DFT results

the gas-phase dissociation SiCl3(Me-amd) → SiCl2(Me-amd) + Cl (Me-amd: N,N'-dimethylacetamidinato) was studied in B2GP-PLYP-D3(BJ)//ωB97X-D3(BJ) (remark: not checked against measurements), where its BDE(0 K) equals 4.58 eV.
Within optB88-vdW//rev-vdW-DF2, NO adsorbed on Hf/N-terminated HfN(100) (surface cell area 1.03 nm²) (remark: not checked against measurements; the surface itself rearranges; at best metastable in rev-vdW-DF2; a structure isn't fully relaxed; may be far too high, as forms that rebuild the surface were set aside) is found to have an average adsorption energy per adsorbate at a coverage of 7.8 nm⁻² (negative if bound) of -2.67 eV.